DFT results

strontium iodide in Pnma was studied in r2SCAN and r2SCAN+rVV10, where its total (electronic + ionic) dielectric constant equals 6.5.
Within r2SCAN and r2SCAN+rVV10, Sr$_2$ZnAsP in Cmc2$_1$ is found to have a total (electronic + ionic) dielectric constant of 16.2.